Within RPBE, oxygen atom occupying an interstitial hole at the Σ3 (111)[1-10] symmetric tilt CSL boundary in CsCl-structure RuAl (one solute atom per 0.62 nm²) (remark: not checked against measurements) is found to have a segregation energy from an interstitial site in bulk RuAl (negative if bound) (most stable site) of -0.84 eV.